When LaScAl2 (P4/mmm) is calculated with derived from r2SCAN and from the RPA on formation and cohesion (on PBEsol's orbitals), the RPA formation energy minus that of the density functional is 0.01 eV per atom.
When rock-salt LaTe (Fm-3m) is calculated with derived from r2SCAN and from the RPA on formation and cohesion (on PBEsol's orbitals), the RPA formation energy minus that of the density functional is 0.18 eV per atom.